- ordered Ba0.25Sr0.75O2 (Pmm2, no. 25), +2.25% [001]/[100] shear strain: DFT-PBEsol theoretical band gap E_g 2.42 eV
- K2NaGeOF5 (I4mm, no. 107): SevenNet-l3i5 (machine-learned potential) lowest optical-branch frequency at the BZ center (negative for an imaginary mode) 20.24 1/cm
- PbMg2Se2Te (P3m1): DFT-r2SCAN average electron effective mass 0.27 m₀
- ZrPdSi (Pnma, no. 62): PBEsol+DMFT largest screened d-shell local moment in the paramagnetic phase 0.000 μB, maximum equal-time d-shell moment 0.795 μB, ratio of the quasiparticle effective mass to the band mass 1.008
- BaPdRuGe2 (I-4m2, no. 119): DFT-PBEsol heat of formation -0.59 eV atom⁻¹
- Pt3Au (Cmmm, no. 65): DFT-PBEsol average DOS within approximately ±0.2 eV of the Fermi level 1.177 states/eV per atom, mean Fermi velocity ⟨v_F⟩ 3.919 10⁵ m/s
- W3GaC2 (P63/mmc), on the lattice of Ta3GaC2: DFT-PBEsol average DOS within approximately ±0.4 eV of the Fermi level 0.626 states/eV per atom
- Pb2SnO4 (Pnma, no. 62): DFT-HSE06 theoretical direct gap E_g,dir 3.329 eV
- Ga5H9 (I4mm, no. 107), under 2 GPa pressure: evGW0@r2SCAN strong-absorption onset (α = 10 μm⁻¹) 4.561 eV, reflectivity at 589 nm 13.78 %, index of refraction n for 589 nm light 2.181, k (589 nm) 0.000, index of refraction n for 193 nm light 2.547, k (193 nm) 1.821
- Co2Pb3 (P-3m1, no. 164): PET-OMat-S (machine-learned potential) heat of formation 0.42 eV atom⁻¹
- Hg5S2SeTe2 (C2/m, no. 12): DFT-r2SCAN mean Hg-site bond distance (CN = 6) 2.921 Å
- HfMo2Se2Te4 (P3m1, no. 156): MS1 theoretical band gap E_g 0.00 eV
- Ni3In2Se2 (R-3m), +1% uniaxial strain along [1-100]: DFT (LDA) average DOS within approximately ±0.2 eV of the Fermi level 0.542 states/eV per atom
- HfVS3Te (P3m1, no. 156): r2SCAN+rVV10 net spin moment 0.21 μB per atom
- W2Fe3As (P63/mmc), on the lattice of W2Fe3P: GAM average DOS within approximately ±0.4 eV of the Fermi level 0.896 states/eV per atom, spin polarisation near the Fermi level -23.51 %, maximum local spin moment 2.117 μB
- B2 HfIr (Pm-3m, no. 221): DFT-HSE06 theoretical band gap E_g 0.00 eV
- PtTe2O8 (C2/m, no. 12): DFT-HSE06 theoretical band gap E_g 2.97 eV
- Zr3NbAl2C2 (P-3m1, no. 164), ordering with P-3m1 symmetry, 0% of pairs unlike: DFT-PBEsol theoretical band gap E_g 0.00 eV
- CoNi2Al (P4/mmm, no. 123): WC average DOS within approximately ±0.2 eV of the Fermi level 1.055 states/eV per atom, mean Fermi velocity ⟨v_F⟩ 2.150 10⁵ m/s, spin polarisation near the Fermi level -63.87 %, maximum local spin moment 1.145 μB
- Rh3ReAs4 (Pm), +2% biaxial strain in the (001) plane, other dimensions held: vdW-DF-C09 average DOS within approximately ±0.2 eV of the Fermi level 0.564 states/eV per atom
- Ti5VAlC3 (R3m): DFT-r2SCAN net spin moment 0.10 μB per atom
- Cs2CuAuC4 (P4/mmm, no. 123): DFT (LDA) heat of formation 0.47 eV atom⁻¹
- Hf6AlGaN (P3m1, no. 156), in the Hf6InGaN lattice: DFT-PBEsol bulk modulus B 119 GPa
- Sr2NiCuP2 (P-6m2): DFT-HSE06 heat of formation -0.90 eV atom⁻¹